Q: What does r²SCAN+rVV10 give for individual Cr atom on a free-standing 1H-WSe2 monolayer in which O occupies one Se site of the upper Se plane (where it lands from above)?
A: The Bader effective charge of Cr, positive for electron loss is 0.57 e, the Hirshfeld spin population of Cr, N↑ − N↓ is 4.92 μ_B, the M_tot is 6 μ_B, the minimum Cr–O distance is 2.14 Å, the minimum Cr–Se distance is 2.72 Å and the minimum Cr–W distance is 3.09 Å.

Q: What does r²SCAN+rVV10 give for one Cr atom on free-standing graphene with a single C vacancy, at 2% biaxial tension (where it lands)?
A: The Bader effective charge of Cr, positive for electron loss is 1.21 e, the Hirshfeld spin population of Cr, N↑ − N↓ is 2.39 μ_B, the M_tot is 2 μ_B and the minimum Cr–C distance is 1.86 Å.

Q: What does r²SCAN+rVV10 give for Cr adatom on a free-standing 1H-MoTe2 monolayer containing a single top-layer Te vacancy (where it lands from above)?
A: The Bader effective charge of Cr, positive for electron loss is 0.55 e, the Hirshfeld spin population of Cr, N↑ − N↓ is 4.07 μ_B, the M_tot is 4 μ_B and the minimum Cr–Mo distance is 2.69 Å.

Q: What does r²SCAN+rVV10 give for one Cr atom on free-standing monolayer 1H-MoS2 with one S vacancy in the upper face (where it lands from below)?
A: The Bader effective charge of Cr, positive for electron loss is 0.95 e, the Hirshfeld spin population of Cr, N↑ − N↓ is 4.27 μ_B, the M_tot is 4 μ_B, the minimum Cr–S distance is 2.37 Å and the minimum Cr–Mo distance is 2.90 Å.

Task: estimate the r²SCAN+rVV10 result for isolated Cr atom on substrate-free 1H-WS2 single layer with a through-thickness S divacancy, one S atom missing from each face at the same lateral site (where it lands).
Answer: Bader effective charge of Cr, positive for electron loss 0.75 e, Hirshfeld spin population of Cr, N↑ − N↓ 4.14 μ_B, M_tot 4 μ_B and minimum Cr–W distance 2.73 Å

Task: estimate the DFT-r2SCAN result for Cr_Ni at the (112) APB in NiAl (Pm-3m, cubic) (with a shift of 1/2[11-1]).
Answer: Q_Bader(Cr), site nearest the fault plane -0.01 e, distance between chromium and its closest atom, for Cr on the site nearest the fault plane 2.53 Å, Bader charge on Cr in the bulk-like region far from the fault -0.33 e, distance between Cr and its closest neighboring atom, far from the fault 2.554 Å and defect relaxation volume away from the fault, in the bulk-like region 5.4 Å3

Task: estimate the DFT-r2SCAN result for Cr_Mo at the (110) stacking fault in MoSi2 (I4/mmm, tetragonal) (with a shift of 1/4[1-11]).
Answer: Q_Bader(Cr), site nearest the fault plane 0.46 e, distance between chromium and its closest atom, for Cr on the site nearest the fault plane 2.521 Å, Bader charge on Cr in the bulk-like region far from the fault 0.45 e, distance between Cr and its closest neighboring atom, far from the fault 2.555 Å and defect relaxation volume away from the fault, in the bulk-like region -4.5 Å3

Task: estimate the r²SCAN+rVV10 result for Cr adatom on free-standing h-BN monolayer containing a four-atom nanopore (one N and its three nearest neighbours) with O in place of its 6 rim atoms (where it lands).
Answer: Bader effective charge of Cr, positive for electron loss 0.14 e, Hirshfeld spin population of Cr, N↑ − N↓ 5.61 μ_B, M_tot 6 μ_B, minimum Cr–O distance 2.97 Å and minimum Cr–B distance 3.29 Å

Task: estimate the rev-vdW-DF2 result for individual Cr atom on a free-standing 1H-TaS2 monolayer in which O occupies one S site of the upper S plane (where it lands from below).
Answer: Bader effective charge of Cr, positive for electron loss 0.86 e, minimum Cr–S distance 2.18 Å and minimum Cr–Ta distance 2.85 Å

Task: estimate the DFT-r2SCAN result for substitutional Cr on the Cu site at the (111) extrinsic stacking fault in Cu (Fm-3m, cubic).
Answer: Q_Bader(Cr), site nearest the fault plane 0.75 e, distance between chromium and its closest atom, for Cr on the site nearest the fault plane 2.56 Å, Bader charge on Cr in the bulk-like region far from the fault 0.75 e, distance between Cr and its closest neighboring atom, far from the fault 2.56 Å and defect relaxation volume away from the fault, in the bulk-like region 3.9 Å3

Task: estimate the r²SCAN+rVV10 result for isolated Cr atom on free-standing monolayer octahedral (1T) PtSe2 with one Pt site vacant (where it lands from below) (remark: the atom pulls one of the sheet's from its place).
Answer: Bader effective charge of Cr, positive for electron loss 1.20 e, Hirshfeld spin population of Cr, N↑ − N↓ 3.00 μ_B, M_tot 2 μ_B and minimum Cr–Se distance 2.43 Å